DFT results

Formula; Symmetry; System; Functional; net magnetic moment μ [Bohr magnetons per atom]
Al3CoNb2; Cmmm; -; DFT (LDA); 0.09
Pb5CoGd; P4/mmm; (001)-plane biaxial strain: +1%; hybrid DFT (HSE06); 1.28
Ir5CrSc6; Immm; -; BLYP; 0.26
CoRuSc4; P4/mmm; -; optPBE-vdW; 0.12